crystal & space group & case & functional & remark & result \\
\hline
the reaction Al(dmap)Cl2* → AlCl2* + dmap* on Al/Ni-terminated NiAl(110) & - & dmap: 1-dimethylamino-2-propoxide & rev-vdW-DF2 & this method puts whole depositions too far uphill; an adsorbate has partly split & ΔE_r (each adsorbed species calculated separately) 0.81 eV \\
Al(C2H5)2I* dissociation to Al(C2H5)I* + C2H5* on Al3Ta(110)-Al & - & - & harmonic transition-state theory on rev-vdW-DF2 & this method missed its lab check on barriers; no saddle was found on the path & log10 of the rate constant of the forward reaction in s⁻¹ at 200 °C 11.8; log10 of the rate constant of the forward reaction in s⁻¹ at 300 °C 12.2; log10 of the rate constant of the forward reaction in s⁻¹ at 400 °C 12.6; 300 °C reverse rate constant per site at unit coverages, log10(k/s⁻¹) 13.1; log10 of the reaction probability per gas-surface collision at 300 °C 0.0 \\
zinc-blende Ge0.5Si0.5 & - & Ta on the Si site (Ta_Si), ordered model, q = +1, Ta relaxed off-site, interstitial–vacancy-like geometry & HSE & from a small supercell, whose images affect the defect strongly & distance r(Ta–Ge) to the 7th nearest Ge (counting atoms neighbouring Ta or its site before relaxation) 4.39 Å; radial force constant for the 7th shortest Ta–Ge contact (counting Ge atoms neighbouring Ta or its unrelaxed site) 0.3 eV/Å² \\
Si-N bond-breaking reaction in wet etching of silicon nitride by aqueous HF plus H3O⁺ (cluster model Si(OH)3-N(SiH3)2) & - & extra explicit H2O: 3, etchant: 1 mol/L, preassociated, mechanism: associative & LC-ωPBE-D3(BJ)/SMD//B3LYP-D4 & this method missed its lab check; ωB97M-V's Si-N barriers are far below those from measured etch rates & Δ‡G at 25 °C (greatest increase from the reactants or any preceding local minimum) 57.3 kJ/mol; log₁₀(k_TST/s⁻¹) per bond (25 °C, [preassociated etchant] = 1 M) 2.8 \\
an O vacancy in a stack of monoclinic ZrO2(010) between TiN(001) electrodes & - & 4.3 Å from the electrode's outer plane at interface 2, in the monoclinic ZrO2, at a site bonded to 3 Zr, 9.2×10¹³ per cm² & HSE & one site in one model & Bader electron transfer from the defect to the electrode 0.05; minimum Zr–Zr separation across the vacancy 3.23 Å \\
gaseous MoO2F⁻ & - & singlet, anion of: fluorodioxomolybdenum & B2GP-PLYP-D3(BJ)//ωB97X-D3(BJ) & - & ΔE_elec(triplet − singlet) 0.24 eV \\
one Ir atom on a defect-free, freestanding hexagonal SiO2 bilayer & - & landing site, 84 atoms in the sheet supercell & r2SCAN+rVV10 & - & highest occupied level relative to vacuum on the atom side -5.20 eV; lowest unoccupied level relative to vacuum on the atom side -3.83 eV \\
4H-CSi & P63mc & Br on the C site (Br_C), 4H, hexagonal C site, charge state +3 & r2SCAN + T-matrix & not checked against measurements; the defect's scattering is probably a little low; a weak resonance can come from the cell's size & resonance frequency for phonon scattering 5.0 THz \\
reaction SiF* → F* + Si* on Ni/Si-terminated NiSi(010) (axes b < a < c) & - & - & harmonic transition-state theory on rev-vdW-DF2 & this method missed its lab check on barriers & log10 of the rate constant of the forward reaction in s⁻¹ at 200 °C 4.4; log10 of the rate constant of the forward reaction in s⁻¹ at 300 °C 5.8; log10 of the rate constant of the forward reaction in s⁻¹ at 400 °C 6.8; 300 °C reverse rate constant per site at unit coverages, log10(k/s⁻¹) 6.1 \\
amorphous oxide with a metal composition of In:Ga:Zn = 10:1:1 & - & In atom (bonded to 7 O; to 6 O without the defect; 3.34 Å from the defect) at interstitial H (charge -1; as a hydroxyl; nearest metals In at 2.6 Å, In at 2.7 Å, In at 2.7 Å, In at 2.8 Å and In at 2.9 Å) & HSE06 on r2SCAN geometries & such values missed their lab check, which had only other elements; a learned potential made the glass; it may ionize in a larger cell; metals trap two of the electrons, and in HSE06 such forms are almost never as stable as charge +1 & QCC C_Q for In-115 143 MHz \\
the gas-phase ion-pair formation e⁻ + RhCp(NMe3) → RhCp⁻ + NMe3⁺ + e⁻ & - & - & PBE0-D3(BJ)//ωB97X-D3(BJ) & not checked against measurements & minimum energy thermochemically required for the reaction at 0 K 8.06 eV \\
Si–O bond cleavage by H3PO4 in the low-k organosilicate cluster model Si(CH3)2(OH)-OSi(OH)3 in aqueous solution & - & 3 additional explicit water molecules, 1 M etchant, direct pathway without adduct formation & ωB97M-V/SMD//B3LYP-D4 & this method missed its lab check; a structure keeps a stray imaginary mode & free energy of the pre-reaction complex with respect to the isolated reactants at 25 °C 6.7 kJ/mol \\
pair of neutral S and Bi atoms in vacuum & - & for the lowest-energy unrestricted determinant found & scalar-relativistic r2SCAN & - & ⟨S²⟩ at 2.2 Å 0.76 \\
α-cristobalite SiO2(101) with 4.9 single silanols per nm² & - & band of the O-H stretch of hydrogen-bonded OH bonded to Si (the 2nd highest in wavenumber of 3 such; one mode per cell) at the reacting site after the step O-H* + Si(nPr)(OMe)3 → O-Si(nPr)(OMe)2* + MeOH, 1.6 nm² cell & r2SCAN+rVV10 & the product may have lower forms & mean length of the bonds involved in the stretch 0.973 Å; Cartesian harmonic force constant k coupling the two atoms along their bond 43.7 eV/Å²; H···O hydrogen bond distance 1.84 Å \\
gas-phase reaction MoO2Br2 + SiH(OSiH3)3 → MoH(O)(OSi(OSiH3)3)Br2 & - & second reactant: a molecular model of a hydride; surface modeled: silica & PW6B95-D3(BJ)//ωB97X-D3(BJ) & not checked against measurements & ΔH‡(298 K) relative to separated reactants on the singlet surface 53.1 kJ/mol \\
amorphous Al2O3 with an areal fluorine density of 7.2 atoms/nm² & - & etch step *AlF + HF(g) → *AlF-F + H (on 1 O) (HF splitting its H-F bond), at a site with one Al that starts bonded to F at 1.78, O at 1.80, O at 1.88, O at 1.88 and O at 1.88 Å, 1.11 nm² cell & r2SCAN+rVV10 & a surface atom is also pulled from its site; one patch of a glass that a learned potential made; one site of one small amorphous model; the surface is metastable, as it has a lower form & change in outward dipole moment per cell from the initial surface to the adsorbed products -0.14 e Å \\
ligand exchange reaction [Pb(NH3)3(H2O)2]²⁺ + NH3 → [Pb(NH3)4(H2O)]²⁺ + H2O in water & - & - & ωB97M-V/C-PCM//B3LYP-D4 with no outer waters & the same calculation in ωB97M-V/SMD missed its lab check & binding constant expressed as log10 K at 25 °C 0.7 \\
amorphous InGaZnO4 & - & O atom (bonded to 1 In and 3 Zn; 2.48 Å from the defect) at an O vacancy (charge +2; the missing O was bonded to 1 In and 3 Zn; nearest metals Zn at 2.0 Å, In at 2.2 Å, Zn at 2.4 Å, Zn at 2.7 Å and Zn at 3.3 Å) & r²SCAN & such values missed their lab check; a learned potential made the glass; includes a lasting rearrangement of the glass & ¹⁷O C_Q -2.59 MHz; quadrupolar asymmetry 0.53 \\
clean monoclinic ZrO2(-111) & - & ordered monolayer of the phosphonic acid C4H11O3P (R-PO(OH)2 → RPO3H* + H*, R = butyl, H* on a surface anion), Γ = 4.51 molecules nm⁻², 2/cell & r2SCAN+rVV10 on rev-vdW-DF2 geometries & not checked against measurements; a proton has passed between the heads, so the equation gives their average form & reaction energy per molecule relative to the uncoated surface and gas-phase molecules (negative = favorable) -3.12 eV \\
amorphous oxide with a metal composition of In:Ga:Zn = 3:1:1 & - & O atom (bonded to 1 In, 1 Ga and 2 Zn; 3.30 Å from the defect) at interstitial H (charge +1; as a hydroxyl; nearest metals In at 2.6 Å, Zn at 2.7 Å, In at 2.7 Å, Ga at 2.7 Å and In at 2.8 Å) & r²SCAN & not checked against measurements; a learned potential made the glass; without the cell's charged background, about 0.2 eV higher per unit of positive charge; with the core hole its sign may differ & initial-state contribution to the O 1s binding energy shift from the average over O atoms in the defect-free film 0.81 eV; O 1s binding energy shift without final-state effects, relative to the same atom in the absence of the defect -0.01 eV \\
Si(111), with one Cl on each top Si atom & - & removal of one surface atom as SiCl(g), 1.15 nm² cell & rev-vdW-DF2//r2SCAN+rVV10 & not checked against measurements; an upper bound & energy required for removal at the least strongly held site found, any ligands being taken from the surface 5.66 eV \\
a Si dangling bond (backed by two O and one Si) near the interface of SiO2 on Si(110) & - & 1.4 Å into the amorphous SiO2 from interface 1, total charge 0, reaction: Si• + H2 → Si-H + H & r²SCAN & one path at one site in one model; the released atom ends up bonded, not free; only H's modes are counted; the same calculation in HSE06 missed its lab check & zero-point energy correction to the forward activation energy, with hydrogen -0.108 eV; ZPE correction to E_a,fwd with D in place of H -0.077 eV; ΔZPE‡_rev (H) -0.117 eV; ZPE correction to the reverse activation energy (D) -0.083 eV; reaction-energy shift from zero-point motion for ¹H 0.009 eV; zero-point energy correction to the reaction energy, with deuterium 0.006 eV \\
cubic AlRu & Pm-3m & Li impurity, Δμ_i ≤ 0 and vacancy E_f ≥ 0 as the only bounds on the rich limits, no limits from other compounds & PBEsol on r2SCAN geometries & the same calculation in r2SCAN missed its lab check; this route is in doubt & equilibrium activation energy for diffusion by the Ru vacancy mechanism, relative to its most stable site (Ru-rich limit) 3.94 eV; equilibrium E_a for Al-vacancy-assisted diffusion from the ground-state site, Ru-rich 6.21 eV; equilibrium E_a for Ru-vacancy-assisted diffusion from the ground-state site, Al-rich 2.69 eV; equilibrium activation energy for diffusion by the Al vacancy mechanism, relative to its most stable site (Al-rich limit) 9.96 eV \\
a-Si3N4 with 4.3 NH2/nm² and 4.3 NH/nm² & - & tricarbonyl(cycloheptatriene)molybdenum adsorbed on a full inhibitor layer of acetylacetone (enol) (bound by Hacac + NH2* → C5H7O2* + NH3; 3.4 per nm²), less one molecule per cell,, A = 1.16 nm² per cell & transition-state theory on ωB97M-V//r2SCAN+rVV10 & not checked against measurements; one patch of a glass that a learned potential made; the slab has a lower form; with estimated vibrations & E_a(molecular desorption, 250 °C) in the Arrhenius rate law 0.75 eV; lg(k_des/s⁻¹), molecular desorption, T = 150 °C 9.0; lg(k_des/s⁻¹), molecular desorption, T = 250 °C 10.8; lg(k_des/s⁻¹), molecular desorption, T = 350 °C 11.9 \\